Computed values

rhombohedral Ti2WSi2C5 in R3m, rhombohedral, Ge_{C} defect (site 3 of 5), sublattice concentration 1/20 / DFT-PBEsol / energy of substitution 2.95 eV
Ti2Pd2In in P4/mbm, (100) surface, 14.7 Å film / DFT-HSE06 (remark: doubtful: it includes the strain energy of another functional's geometry) / surface energy 1.87 J m⁻²
Au5Ag4In6 in Cm, Pb substituting for Ag (site 3 of 4), 1 in 12 / DFT-r2SCAN / N(E) within ~0.4 eV of EF 0.342 states/eV per atom
(100)-oriented orthorhombic AgSbS surface in Pnma, orthorhombic, thickness t = 18.5 Å / DFT-PBEsol / CBM depth below vacuum 4.50 eV
MgCdS2 in P-4m2, (100) surface, 10.2 Å film / DFT-PBEsol / CBM depth below vacuum 3.95 eV
orthorhombic Zn3PdSr4 in Pmm2, orthorhombic, neutral V_{Sr} defect (next to 4 Pd, 6 Sr and 3 Zn), 32 atoms per supercell / r2SCAN+SOC / N(E) within ~0.4 eV of EF 0.644 states/eV per atom
tetragonal Sn3Ir4La2Ge in P-4m2, tetragonal, neutral H_{i} defect, 30 atoms per supercell / r2SCAN+SOC / N(E) within ~0.4 eV of EF 0.469 states/eV per atom
rhombohedral Ge5SSe3Te in R3m, rhombohedral, Sn_{Ge} defect (next to 3 S), sublattice concentration 1/20 / BEEF-vdW (remark: doubtful: it includes the strain energy of another functional's geometry) / energy of substitution -0.47 eV
tetragonal Ga5RuY in P4/mmm, tetragonal, Ag_{Ru} defect, sublattice concentration 1/4 / HSEsol / N(E) within ~0.4 eV of EF 0.247 states/eV per atom
Ni3AgSn3 in Cm / DFT-PBEsol / formation enthalpy -0.14 eV atom⁻¹
tetragonal FeSi2 in P4/mmm, tetragonal / PBEsol+DMFT / largest screened d-shell local moment in the paramagnetic phase 0.180 Bohr magnetons / largest equal-time local magnetic moment of any d shell 1.572 Bohr magnetons / quasiparticle mass enhancement 1/Z 1.341
monoclinic Mg2Ra2SbPH2 in Pm, monoclinic / DFT-HSE06 / crystal density 5.470 g/cm^3 / average distance from each atom to its closest neighbor 2.305 Å / mean bond length at the P site for 3-fold coordination 2.600 Å / mean bond length at the Sb site for 3-fold coordination 2.827 Å
monoclinic AuMnO3 in P2_1/m, monoclinic / r2SCAN+rVV10 (remark: not the ground state; doubtful: it includes the strain energy of another functional's geometry) / formation enthalpy -1.13 eV atom⁻¹
SrAu3 in R-3m, (11-20) surface, 4.7 Å film / r2SCAN+SOC (remark: doubtful: it includes the strain energy of another functional's geometry) / surface energy 0.81 J m⁻²
hexagonal GaInS2 in P6_3mc, hexagonal, neutral Ga_{In} defect, pure-element reservoirs, 32-atom supercell / r2SCAN+D3(BJ) / energy of formation -0.26 eV
Cd8SSeTe6 in R3m, neutral Cd vacancy (site 5 of 8), 48-atom cell, from the pure elements / DFT-PBEsol / energy of formation 2.47 eV
(100)-oriented tetragonal Ga4P3Sb surface in I-42m, tetragonal, thickness t = 14.0 Å / optPBE-vdW / valence band maximum below the vacuum level 4.81 eV
(100)-oriented tetragonal Hf8Si surface in I4/mmm, tetragonal, thickness t = 13.9 Å / DFT-HSE06 (remark: doubtful: it includes the strain energy of another functional's geometry) / surface energy 1.99 J m⁻²
(100)-oriented monoclinic PbO2 surface in C2/m, monoclinic, thickness t = 7.8 Å / MACE-MPA-0 (machine-learned potential) / surface energy 0.57 J m⁻²
(11-20)-oriented hexagonal Zn4Rh2GeSi surface in P-6m2, hexagonal, thickness t = 10.2 Å / r2SCAN+SOC / calculated band gap Eg 0.00 eV
(100)-oriented monoclinic Zr6B2CS3 surface in C2/m, monoclinic, thickness t = 15.0 Å / r2SCAN+SOC / N(E) within ~0.2 eV of EF 0.282 states/eV per atom
(110)-oriented orthorhombic VO2 surface in Cmcm, orthorhombic, thickness t = 9.3 Å / DFT-PBEsol / N(E) within ~0.2 eV of EF 0.481 states/eV per atom / spin polarization near EF 99.53 % / largest single-site spin moment (m_max) 1.025 Bohr magnetons
(100)-oriented CaGeO3 perovskite surface in Pnma, orthorhombic, thickness t = 5.3 Å / vdW-DF3-opt2 / valence band maximum below the vacuum level 5.47 eV
(100)-oriented tetragonal InCuNi2 surface in I4/mmm, tetragonal, thickness t = 5.8 Å / DFT-r2SCAN / average distance from each atom to its closest neighbor 2.504 Å / slab thickness between the outermost nuclei 4.294 Å / smallest interatomic separation 2.424 Å